First-principles data

ScMgPt2 (Fm-3m), (331) surface by r²SCAN → surface energy γ 1.41 J/m²
LiMgB3C3 (No. 167), (0001)-oriented surface by r²SCAN (remark: may be polar) → surface energy γ 1.31 J/m²
TiO2 (Pm-3m), (310) surface by r2SCAN+rVV10 → surface energy γ 1.23 J/m²; vs experiment: TiO2 (rutile, P42/mnm): mean surface energy 2.2 J/m² (surface enthalpy)
NdYB2N4 (No. 1), (111)-oriented surface by r²SCAN → surface energy γ 1.51 J/m²
As2S9 (No. 199), (110)-oriented surface by r2SCAN+rVV10 (remark: may be polar) → surface energy γ 0.10 J/m²
CsYTe4 (No. 140), (001)-oriented surface by r2SCAN+rVV10 (remark: may be polar) → surface energy γ 0.63 J/m²
KPtGa6 (P4/nbm), (001) surface by r²SCAN → surface energy γ 0.32 J/m²
Pd20In4B3 (No. 164), (10-12)-oriented surface by r²SCAN → surface energy γ 1.47 J/m²
BaThRe4Si4C2 (No. 123), (001)-oriented surface by r²SCAN → surface energy γ 0.78 J/m²
ordered Hf1.5Zr2.5N (No. 72), (310)-oriented surface by r²SCAN → surface energy γ 1.78 J/m²
Ti2(CN2)N2 (Immm), (101) surface by r²SCAN → surface energy γ 0.63 J/m²
LiCdZnTe3 (P-3m1), (11-21) surface by r2SCAN+rVV10 → surface energy γ 0.26 J/m²
FeNiAl2 (No. 123), (211)-oriented surface by r²SCAN → surface energy γ 2.32 J/m²
CsDyS2 (No. 194), (10-11)-oriented surface by r2SCAN+rVV10 → surface energy γ 0.67 J/m²
SiTe2 (No. 72), (110)-oriented surface by r2SCAN+rVV10 → surface energy γ 0.14 J/m²
Ni3Rh2 (No. 71), (017)-oriented surface by r²SCAN → surface energy γ 2.14 J/m²